Simulation summary

Ru(0001)-(2×2) with 0.25 ML of O in hcp sites, C atom (bonded to 2 H, N and C; one of 2 alike) of intact adsorbed HNEt2, coverage 0.99 per nm² by PBEsol ΔSCF on r2SCAN+rVV10 geometries (remark: its lab check passed, but had no case like this) → EB(C 1s) (EF = 0, calibrated to one experimental line) 285.39 eV
4H-silicon carbide, complex formed by Cl at the C position and vanadium at the Si position, on the quasi-cubic site of C and the quasi-cubic site of Si, net spin 3 μB at charge +1 and 2 μB at charge 0 by DD-r2SCAN (remark: the spin is unsure; such values missed their lab check) → vertical transition energy for radiative electron capture, initial charge state +1 0.30 eV, vertical photoionization energy for electron emission from charge state 0 1.15 eV, vertical emission energy for radiative hole capture at charge state 0 2.35 eV, vertical optical ionization energy, hole to the valence band, initial charge state +1 3.20 eV
the gas-phase dissociative electron attachment e⁻ + TeH(NiPr2) → Te(NiPr2) + H⁻ by r2SCAN-D4//ωB97X-D3(BJ) (remark: not checked against measurements) → thermodynamic threshold (T = 0 K) 1.63 eV
tetragonal ruthenium oxide (RuO2) [P42/mnm], V_O–He complex by PBEsol on rescaled r2SCAN geometries (remark: not checked against measurements; run without spin, though r2SCAN would give the crystal moments; it has a very soft mode at the vacancy, so its vibrations are rough) → log₁₀(N_vac/N_host) for a trapped He fraction of 0.5 at T = 100 °C -16.8, log₁₀(N_vac/N_host) for a trapped He fraction of 0.5 at T = 400 °C -9.7, log₁₀(N_vac/N_host) for a trapped He fraction of 0.5 at T = 800 °C -6.5